trigonal Sn2CuAuPd(11-20) surface [No. 156], 4.4 Å thick film / N12 / work function φ: 3.76 eV
monoclinic Al5Ti(010) surface [No. 12], 4.3 Å thick film / HSE06 / work function φ: 4.18 eV
rhombohedral Cr6W7(10-11) surface [No. 166], 8.2 Å thick film / r²SCAN / work function φ: 4.50 eV
monoclinic Al3Cu2Sr4(110) surface [No. 12], 11.7 Å thick film / PBEsol / work function φ: 2.54 eV
tetragonal Mn4MoV5(101) surface [No. 123], 8.5 Å thick film / PBEsol / work function φ: 4.11 eV
hexagonal Al3Co2RhHf3(10-10) surface [No. 189], 11.9 Å thick film / r²SCAN / work function φ: 4.05 eV
tetragonal Ga2Co3Fe(101) surface [No. 123], 10.8 Å thick film / HSE06 / work function φ: 4.22 eV
hexagonal Sn3Rh2RuMg3(10-10) surface [No. 189], 13.0 Å thick film / HSE06 / work function φ: 4.27 eV